compound  system  method  ⟨d(S–Si)⟩ (defect S, 3 neighbors, 64-site cell, 1 k-point) [angstrom]  net integrated spin magnetization [μB]
c-Si  substitutional As adjacent to substitutional S, charge +1, C3v symmetry  DFT-r2SCAN  2.279  0